Simulation summary

1. RbZnAlF$_6$ (No. 62): r2SCAN+rVV10 net magnetic moment 0.0 μB/atom
2. Cu$_2$Al$_2$Te$_3$Se (No. 5): HSE06 calculated least direct gap 2.06 eV, density 5.10 g/cm³, energy above competing phases 13 meV/atom
3. Bi$_6$CuZr$_6$S$_{19}$Cl$_5$ (No. 31): r2SCAN+rVV10 volume 25 Å³/atom
4. La$_2$GaAl$_3$ (No. 166): r²SCAN density 5.35 g/cm³, energy above competing phases 46 meV/atom, cohesive energy 4.15 eV/atom, states at Fermi level 0.61 per eV per atom
5. Hf$_2$GeSi$_3$ (No. 38), slab: large: r²SCAN adsorption energy of H by r2SCAN -0.56 eV
6. LuAlTe3 (Pnnm), neutral Te vacancy: HSE06+D3 change of the net moment by a vacancy 0.00 μB
7. CoPd (No. 164): r²SCAN density 10.49 g/cm³, energy above competing phases 52 meV/atom, cohesive energy 4.38 eV/atom, states at Fermi level 0.73 per eV per atom
8. Fe$_3$Co$_4$Zn (No. 229): r²SCAN shear modulus 96 GPa, Young's modulus 247 GPa
9. Ca3PbO (P63/mmc): HSE06 formation energy -1.6 eV/atom
10. CaCu$_3$Ti$_2$Ta$_2$O$_{12}$ (No. 201): r²SCAN formation energy -2.6 eV/atom
11. La$_5$Cu$_3$GaSi$_4$BrF (No. 160): r2SCAN+rVV10 net magnetic moment 0.0 μB/atom
12. Li8Sr3Ca3CuP3N12 (P21): HSE06 formation energy -0.8 eV/atom
13. LiGd2SiB3O10 (P-1): HSE06 calculated least direct gap 6.83 eV
14. Ba2Sr2GeTe2 (Fdd2): r2SCAN+rVV10 bulk modulus 30 GPa
15. IrSi2 (Fm-3m), (111) surface: r²SCAN adsorption energy of CO by r2SCAN -1.26 eV
16. Li$_5$PbGa$_3$F$_{18}$ (No. 150): r2SCAN+rVV10 bulk modulus 48 GPa
17. GaBAs$_2$ (1 1 0) (No. 122): r²SCAN surface energy 0.9 J/m2
18. Pt2NiAl (I4/mmm), (112) surface, slab: large: r²SCAN adsorption energy of F by r2SCAN -0.98 eV
19. MAB phase Mn2AlB2 (Cmmm), double counting: fixed, kelvin: 600: r2SCAN+DMFT at 600 K with a fixed double counting magnetic ions' share of the states at the poorer edge of the gap by DMFT, taken as 0 if there is no gap or a wide band sets it 0.00 %
20. nickel(II) nitrate (1 0 $\bar{1}$) (No. 14): r2SCAN+U surface energy 0.4 J/m2
21. Cs$_2$Ag$_2$TiTe$_4$ (No. 132), interstitial hydrogen (H$_\text{i}$): the study of a defect in HSE06 (with r2SCAN+rVV10's lattice and size correction) defect's donor level by HSE06, below the conduction-band bottom 0.97 eV, defect's acceptor level by HSE06, above the valence-band top 0.95 eV, defect's deepest level by HSE06, from the nearer band edge 0.61 eV, formation energy of interstitial H⁺ at the valence-band top, from H2 gas, by HSE06 1.19 eV
22. LiMgAl$_4$V$_6$O$_{16}$ (No. 166): r²SCAN bulk modulus 203 GPa
23. Y$_2$BeSi (No. 38): r²SCAN formation energy -0.5 eV/atom
24. Ca$_4$SnAs$_4$ (No. 19): r²SCAN density 4.11 g/cm³, energy above competing phases 16 meV/atom, cohesive energy 3.69 eV/atom
25. Zr$_2$IrPtAuHg (No. 38): r²SCAN density 14.60 g/cm³, energy above competing phases 82 meV/atom, cohesive energy 5.41 eV/atom, states at Fermi level 0.28 per eV per atom
26. KCuZnTiSe3S (Ama2), P on S's site: the study of a defect (r2SCAN, against HSE06's band edges, with one trapped carrier's self-interaction removed) defect's formation energy in mid-gap, under the growth that favours it 2.39 eV
27. LaYI$_2$Cl$_4$ (No. 38): HSE06 calculated least direct gap 3.74 eV, density 3.89 g/cm³, energy above competing phases 69 meV/atom
28. PbInGe4N7 (P31c): r²SCAN binding energy of a hydrogen-like donor 3.6 meV, orbital radius of a hydrogen-like donor 55.8 Å, static permittivity that screens a point charge 36.6
29. SrCu$_2$SiSe$_4$ (No. 23): r2SCANh net magnetic moment 0.0 μB/atom
30. HfZnGe (I4/mmm), slab: large: r²SCAN (remark: −0.08 eV on another face) adsorption energy of H by r2SCAN -0.60 eV
31. lead diselenite (No. 14): r2SCAN+rVV10 bulk modulus 30 GPa
32. CsLaPd$_4$Si$_4$ (No. 123): r²SCAN net magnetic moment 0.0 μB/atom